formula	symmetry	theory	remark	maximum magnetic moment on an individual atom [μB]	magnetization [T]	energetic preference for ferromagnetism over the lowest-lying alternative ordering [meV per magnetic atom]
Ag10Tc(PO4)4F	I-4	DFT (r2SCAN)	the magnetic order is undecided	2.31	0.11	0.0